{"compound": "amorphous InGaZnO4 of low density (5.53 g/cm³)", "system": "Ga atom (bonded to 4 O; to 5 O without the defect; 2.44 Å from the defect) at an O vacancy holding one H (charge +1; as H on metal; the missing O was bonded to 3 Ga and 1 Zn; nearest metals Ga at 2.1 Å, Zn at 2.2 Å, Ga at 2.4 Å, Ga at 2.5 Å and Ga at 3.1 Å)", "method": "HSE06 on r2SCAN geometries", "remark": "such values missed their lab check; a learned potential made the glass; the structure isn't a minimum in HSE06", "⁷¹Ga NMR quadrupolar coupling parameter C_Q [MHz]": -16.7}